1. transfer of an H atom from adsorbed Mo((CH3)3CN)2(N(CH3)2)2 to the Mo(321) surface, giving Mo(CH3C(CH2)(CH3)N)((CH3)3CN)(N(CH3)2)2* + H*, with 16.2 B atoms per nm² already adsorbed, 1.67 nm² of surface per periodic cell: r2SCAN+rVV10//rev-vdW-DF2 (remark: the same calculation in rev-vdW-DF2 missed its lab check on clean surfaces' barriers; an adsorbed state may be short-lived; the barrier may be far too high, as the path may not begin at the reactant's lowest pose) activation energy from the adsorbed reactant 1.40 eV
2. the reaction CH2C(O)O* → CHC(O)O* + H* on Rh(100): rev-vdW-DF2 (remark: this method missed its lab check) activation energy from the adsorbed reactant 0.77 eV
3. CHNH* dissociating to CNH* + H* on Al/Cu-terminated θ-CuAl2(101): optB88-vdW//rev-vdW-DF2 (remark: the same calculation in rev-vdW-DF2 missed its lab check) activation energy from the adsorbed reactant 1.72 eV
4. reaction HCOOH* → HCO* + OH* on Ir(111) precovered with 2.5 Me-amd per nm², 1.61 nm² cell, Me-amd: N,N'-dimethylacetamidinate: optB88-vdW//rev-vdW-DF2 (remark: the same calculation in rev-vdW-DF2 missed its lab check on clean surfaces' barriers) activation energy from the adsorbed reactant 0.47 eV, reverse reaction barrier with respect to separately adsorbed products 0.25 eV
5. the reaction H2O* → OH* + H* on Ru(0001) precovered with 2.0 CH2CHCHCH2 per nm², 1.02 nm² cell: RPBE//rev-vdW-DF2 activation energy from the adsorbed reactant 0.74 eV, reverse reaction barrier with respect to separately adsorbed products 1.01 eV, change in transition-state energy from the clean surface, with both energies relative to the gas 0.03 eV
6. the reaction Al(CH3CH(CH2)CH3)3* → Al(CH3CH(CH2)CH3)2* + CH3CH(CH2)CH3* on Al/Ni-terminated NiAl(110) precovered with 3.0 (EtCp) per nm², 1.64 nm² cell: r2SCAN+rVV10//rev-vdW-DF2 (remark: the same calculation in rev-vdW-DF2 missed its lab check on clean surfaces' barriers; only an estimate, as no saddle converged) activation energy from the adsorbed reactant 3.04 eV, TS energy vs. gas-phase reactant 2.09 eV